{"formula": "InAlO3", "sg": "R32", "xc": "MACE-MPA-0+D3(BJ) (machine-learned potential)", "bulk modulus [GPa]": 194}
{"formula": "NbTi2N3", "sg": "#12", "xc": "GGA-PBE", "shortest distance between two atoms [Å]": 2.083}
{"formula": "Hf2TiC3", "sg": "P-3m1", "xc": "GGA-PBE", "formation energy [eV/atom]": -0.94}
{"formula": "SiSSe", "case": "Bi substituting for Se in a sheet, 1 in 12", "xc": "GGA-PBE", "lattice constant a [Å]": 3.401, "height between the outermost atoms [Å]": 3.288, "mean distance from the doped site to its 3 nearest neighbours [Å]": 2.859, "change in area per atom [%]": -0.234}